DFT results

Within DFT (r2SCAN), Sc4CoPt3 in I4/mmm is found to have an optical reflectivity R at 450 nm of 34 %, an optical reflectivity R at 550 nm of 48 %, an optical reflectivity R at 633 nm of 59 % and an optical reflectivity R at 650 nm of 59 %.
Within DFT (r2SCAN), La2Cu4Zn5 in Fmmm is found to have an optical reflectivity R at 450 nm of 53 %, an optical reflectivity R at 550 nm of 56 %, an optical reflectivity R at 633 nm of 59 % and an optical reflectivity R at 650 nm of 59 %.